Computed values

compound; case; functional; remark; ⟨ICOHP⟩ of I–Si bonds, added I bound to 1 Si [eV]; average I–Si ICOBI of added I atoms coordinated to 1 Si
initially bare Si(111), with adatoms and rest atoms (2×2), after adsorbing 3.9 I per nm²; 1.53 nm² cell; r2SCAN+rVV10; "a rebuilt layer, which a real surface needn't reach; from a provisional projection"; -5.38; 0.93